## NaAgGaAlO4 (space group Pc)
r2SCAN+rVV10 results
energy separation to the next conduction band at the CBM: 3.86 eV
smallest energy separation to the next band among states near the valence band maximum: 0.01 eV
smallest principal effective mass of holes: 0.99 m_0
largest principal effective mass of holes: 8.61 m_0
absolute VBM offset between spin channels: 0.00 eV
energy separation to the next band at the valence band maximum: 0.12 eV

## Sr$_2$OCl$_2$ (space group Ibam)
r2SCAN meta-GGA results
energy separation to the next conduction band at the CBM: 1.64 eV
smallest energy separation to the next band among states near the valence band maximum: 0.22 eV
smallest principal effective mass of holes: 1.70 m_0
absolute VBM offset between spin channels: 0.00 eV
energy separation to the next band at the valence band maximum: 0.39 eV

## K2SnSi3O9·H2O (space group P21/c)
r2SCAN meta-GGA results
energy separation to the next conduction band at the CBM: 1.13 eV
smallest energy separation to the next band among states near the valence band maximum: 0.00 eV
smallest principal effective mass of holes: 3.24 m_0
largest principal effective mass of holes: 32.13 m_0
absolute VBM offset between spin channels: 0.00 eV
energy separation to the next band at the valence band maximum: 0.00 eV

## TiPbSr$_2$O$_6$ (space group P2$_1$/c)
r2SCAN meta-GGA results
energy separation to the next conduction band at the CBM: 0.97 eV
smallest energy separation to the next band among states near the valence band maximum: 0.00 eV
smallest principal effective mass of holes: 2.82 m_0
largest principal effective mass of holes: 3.41 m_0
absolute VBM offset between spin channels: 0.00 eV
energy separation to the next band at the valence band maximum: 0.21 eV

## Mg2ZnS3 (space group Imm2)
r2SCAN meta-GGA results
energy separation to the next conduction band at the CBM: 1.78 eV
smallest energy separation to the next band among states near the valence band maximum: 0.00 eV
smallest principal effective mass of holes: 0.89 m_0
largest principal effective mass of holes: 1.88 m_0
absolute VBM offset between spin channels: 0.00 eV
energy separation to the next band at the valence band maximum: 0.01 eV

## AlSiO$_2$N (space group Cc)
r2SCAN meta-GGA results
energy separation to the next conduction band at the CBM: 3.28 eV
smallest energy separation to the next band among states near the valence band maximum: 0.00 eV
smallest principal effective mass of holes: 2.43 m_0
largest principal effective mass of holes: 20.28 m_0
absolute VBM offset between spin channels: 0.00 eV
energy separation to the next band at the valence band maximum: 0.17 eV

## SnTi$_3$O$_8$ (space group P$\bar{4}$m2)
a calculation of effective masses (r2SCAN on HSE06's structure, without spin-orbit coupling) results
energy separation to the next conduction band at the CBM: 0.33 eV
smallest energy separation to the next band among states near the valence band maximum: 0.00 eV
smallest principal effective mass of holes: 3.43 m_0
largest principal effective mass of holes: 3.62 m_0
absolute VBM offset between spin channels: 0.00 eV
energy separation to the next band at the valence band maximum: 0.10 eV

## Sr2CdH4F2 (space group I4/mmm)
r2SCAN meta-GGA results
energy separation to the next conduction band at the CBM: 1.70 eV
smallest energy separation to the next band among states near the valence band maximum: 2.87 eV
smallest principal effective mass of holes: 0.47 m_0
largest principal effective mass of holes: 24.1 m_0
absolute VBM offset between spin channels: 0.00 eV

## BaY6Si3B6O24F2 (space group P3m1)
r2SCAN meta-GGA results
energy separation to the next conduction band at the CBM: 0.38 eV
smallest energy separation to the next band among states near the valence band maximum: 0.00 eV
smallest principal effective mass of holes: 11.27 m_0
largest principal effective mass of holes: 47.72 m_0
absolute VBM offset between spin channels: 0.00 eV
energy separation to the next band at the valence band maximum: 0.01 eV

## SnGeSeS (space group Pmn2$_1$)
r2SCAN meta-GGA results
energy separation to the next conduction band at the CBM: 1.88 eV
smallest energy separation to the next band among states near the valence band maximum: 0.07 eV
smallest principal effective mass of holes: 0.34 m_0
largest principal effective mass of holes: 2.16 m_0
absolute VBM offset between spin channels: 0.00 eV
energy separation to the next band at the valence band maximum: 0.53 eV

## orthorhombic CdZnInOF5 (space group Pna2_1, no. 33)
r2SCAN+rVV10 results
energy separation to the next conduction band at the CBM: 1.10 eV
smallest energy separation to the next band among states near the valence band maximum: 0.00 eV
smallest principal effective mass of holes: 11.17 m_0
absolute VBM offset between spin channels: 0.00 eV
energy separation to the next band at the valence band maximum: 0.01 eV

## TmCrS3 (space group P6322)
r2SCAN meta-GGA results
energy separation to the next conduction band at the CBM: 0.66 eV
smallest energy separation to the next band among states near the valence band maximum: 0.12 eV
smallest principal effective mass of holes: 1.87 m_0
largest principal effective mass of holes: 3.92 m_0
absolute VBM offset between spin channels: 0.00 eV
energy separation to the next band at the valence band maximum: 0.20 eV

## AlAgTlOF$_5$ (space group Imma)
r2SCAN+rVV10 results
energy separation to the next conduction band at the CBM: 3.02 eV
smallest energy separation to the next band among states near the valence band maximum: 0.25 eV
smallest principal effective mass of holes: 2.01 m_0
largest principal effective mass of holes: 9.21 m_0
absolute VBM offset between spin channels: 0.00 eV
energy separation to the next band at the valence band maximum: 0.44 eV

## MgSr$_2$TeO$_6$ (space group C2/m)
r2SCAN meta-GGA results
energy separation to the next conduction band at the CBM: 1.79 eV
smallest energy separation to the next band among states near the valence band maximum: 0.00 eV
smallest principal effective mass of holes: 1.32 m_0
largest principal effective mass of holes: 4.54 m_0
absolute VBM offset between spin channels: 0.00 eV
energy separation to the next band at the valence band maximum: 0.02 eV

## K4BaZn6P6 (space group P312)
r2SCAN meta-GGA results
energy separation to the next conduction band at the CBM: 0.77 eV
smallest energy separation to the next band among states near the valence band maximum: 0.00 eV
smallest principal effective mass of holes: 0.31 m_0
largest principal effective mass of holes: 7.95 m_0
absolute VBM offset between spin channels: 0.00 eV
energy separation to the next band at the valence band maximum: 0.00 eV